DFT results

Formula  Space group  Case  Method  Calculated E_gap [eV]
KScSTe  R3m  +0.75% uniaxial strain along [11-20]  LDA  0.64
monoclinic ZrSn₂N₄  Pm  -  HSE  1.84